{"formula": "a-InGaZnO4 at a low density of 5.53 g/cm³", "case": "Zn atom (bonded to 4 O; 3.77 Å from the defect) at an O vacancy (charge +2; the missing O was bonded to 1 Ga and 3 Zn; nearest metals Ga at 2.3 Å, Zn at 2.6 Å, Zn at 3.1 Å, Zn at 3.5 Å and Ga at 3.6 Å)", "xc": "LAK on r²SCAN geometries", "remark": "such values missed their lab check; a learned potential made the glass; the sign means little, as η is near 1", "C_Q(⁶⁷Zn) [MHz]": 23.8}